adsorbate-free Rh (111) facet, Ru atom (bonded to 7 C, and to 3 Rh of the surface) of intact adsorbed Ru(EtCp)2, surface coverage 1.01 nm⁻² / RPBE ΔSCF on r²SCAN+rVV10 geometries (remark: not checked against measurements; partly dissociated, with a bond stretched by over 18%; less sure for a transition metal in a compound) / core-level Ru 3d5/2 binding-energy shift (relative to Ru bonded to 10 C in gaseous Ru(EtCp)2, after adding the adsorbate-free surface's work function): -0.53 eV
TaC (Fm-3m), (111) surface, 15.5 Å slab, with a stepped cut in a cell of 6.31 × 6.31 Å at 60°, on one of the slab's two faces, for the outermost Ta atom / r2SCAN / net Bader charge: 1.58 e / nearest Ta–C separation: 1.977 Å
an O vacancy in a stack of amorphous HfO2 between TaN(001) electrodes, 7.2 Å from the electrode's outer plane at interface 2, in the amorphous HfO2, at a site bonded to 3 Hf, 8.0×10¹³ per cm² / LAK (remark: one site in one model) / charge state at the electrode Fermi level: 0.00 e / number of electrons transferred from the defect to the electrode (Bader): 0.00
amorphous Al2O3 with 7.2 OH per nm², MoO2Cl2 adsorbed on a full inhibitor layer of 1,2,4-triazole (bound by triazole + OH* → C2H2N3* + H2O; 2.7 per nm²), 1.11 nm² cell, gas at 10 Pa / transition-state theory on rev-vdW-DF2//r²SCAN+rVV10 (remark: not checked against measurements; one patch of a glass that a learned potential made; the slab has a lower form; with estimated vibrations) / log10 of the equilibrium fractional coverage by the intact molecule at 400 °C, ignoring reactions: -5.7
Ir (Fm3̄m), freestanding nanowire (growth direction [111], diameter 0.92 nm), 31 atoms per period / RPBE on rescaled r²SCAN geometries (remark: this method missed its lab check on elements' work functions) / work function Φ: 4.97 eV
the gas-phase reaction SnCl4(NH3) → SnCl4 + NH3 / ωB97M(2)//PBE0-D3(BJ) (remark: not checked against measurements) / bond dissociation enthalpy, ΔH_298: 60.1 kJ/mol
one Cr atom on free-standing monolayer h-BN with a six-atom hole (one ring) whose 6 rim atoms each carry one H / rev-vdW-DF2 on r²SCAN+rVV10 geometries (remark: not checked against measurements) / cross-layer diffusion barrier starting at the landing site: 0.88 eV
reaction chain-C6* → 2 CCC* on Co/Si-terminated CoSi(100), chain-C6: a chain of bare carbon atoms / harmonic transition-state theory on rev-vdW-DF2 (remark: this method missed its lab check on barriers; the barrier may be far too high, as the path may not begin at the reactant's lowest pose) / decadic logarithm of the forward rate coefficient in s⁻¹ at 200 °C: -4.7 / decadic logarithm of the forward rate coefficient in s⁻¹ at 300 °C: -1.8 / decadic logarithm of the forward rate coefficient in s⁻¹ at 400 °C: 0.3 / log10 of the reverse rate constant in s⁻¹ at 300 °C, per site at unit coverages: 0.8
an O vacancy near the interface of amorphous HfO2 on amorphous InGa3Zn2O8, 2.5 Å into the amorphous InGa3Zn2O8 from interface 1, at a site bonded to 2 Ga + 1 In, Fermi level at the VBM of amorphous InGa3Zn2O8, against O2 molecules / HSE06 (remark: one site in one model; includes a wider rearrangement of the stack; a lower structure may be missing; not checked against measurements) / defect formation energy E_f for q = +2: -2.46 eV
w-ZnO with 4.17% S on the anion sublattice, unstrained Zn₄₈O₄₆S₂ supercell / LDA (remark: not checked against measurements) / clamped static relative permittivity perpendicular to the c axis: 9.48 / low-frequency dielectric constant for E ∥ c, clamped cell: 10.32
amorphous In-Ga-Zn oxide (In:Ga:Zn = 2:1:2), O atom (bonded to 2 In and 1 Zn; 2.48 Å from the defect) at interstitial H (charge -1; as H on metal; nearest metals In at 1.8 Å, Zn at 1.8 Å, In at 3.0 Å, Zn at 3.1 Å and Zn at 3.2 Å) / LAK on r²SCAN geometries (remark: such values missed their lab check; a learned potential made the glass; usually not the lowest form at this charge) / ¹⁷O quadrupolar coupling constant C_Q: 5.36 MHz
titanium silicide (TiSi₂) (Cmcm), point defect V_Si / r2SCAN (remark: not checked against measurements) / a-axis migration volume: -1.4 Å^3 / effective attempt frequency ν* from the Vineyard formula, a direction: 52 THz / modulus of the transition state's imaginary vibrational frequency for the jump along the a axis: 3.7 THz